{"compound": "HfPdNiAl", "space_group": "P63mc", "system": "Cu at the Ni position, on 1 of 8 sublattice sites", "method": "DFT-r2SCAN", "lattice parameter a [angstrom]": 4.171, "unit-cell edge length c [angstrom]": 8.285, "⟨d⟩ from the doped site to its 11 NNs [angstrom]": 2.716, "change in average atomic volume [%]": 0.370}
{"compound": "SbAuF6", "space_group": "Immm", "method": "DFT-PBEsol", "lattice parameter a [angstrom]": 6.092, "b lattice parameter [angstrom]": 6.094, "unit-cell edge length c [angstrom]": 8.624, "volumetric mass density [g/cm3]": 4.489, "mean nearest-neighbour (NN) spacing [angstrom]": 1.988, "average distance from Sb to its 6 nearest neighbors [angstrom]": 1.932}
{"compound": "Ti5Al11", "space_group": "P4mm", "method": "DFT-r2SCAN", "lattice parameter a [angstrom]": 3.907, "unit-cell edge length c [angstrom]": 16.43}
{"compound": "Sr2Au4Ge3Sb", "space_group": "C222", "system": "La at the Sr position, on 1 of 6 sublattice sites", "method": "DFT-r2SCAN", "lattice parameter a [angstrom]": 6.393, "b lattice parameter [angstrom]": 6.415, "unit-cell edge length c [angstrom]": 10.98, "⟨d⟩ from the doped site to its 17 NNs [angstrom]": 3.512, "change in average atomic volume [%]": -0.332}
{"compound": "CdHgC4N4S4", "space_group": "I-4", "system": "P substituting for S, 8.33% P", "method": "DFT-r2SCAN", "lattice parameter a [angstrom]": 11.64, "unit-cell edge length c [angstrom]": 4.256, "mean dopant–nearest-neighbour distance [angstrom]": 1.732, "change in average atomic volume [%]": 0.653}
{"compound": "HfZrCGe", "space_group": "P-6m2", "method": "DFT-r2SCAN", "lattice parameter a [angstrom]": 3.316, "unit-cell edge length c [angstrom]": 13.60}
{"compound": "BaPtPdAl2", "space_group": "Cmme", "method": "DFT-PBEsol", "lattice parameter a [angstrom]": 6.275, "b lattice parameter [angstrom]": 6.351, "unit-cell edge length c [angstrom]": 10.30}
{"compound": "ordered Cd0.5Hg0.5S0.5Te0.5", "space_group": "Pm", "method": "DFT-r2SCAN", "lattice parameter a [angstrom]": 6.187, "b lattice parameter [angstrom]": 4.418, "unit-cell edge length c [angstrom]": 13.26}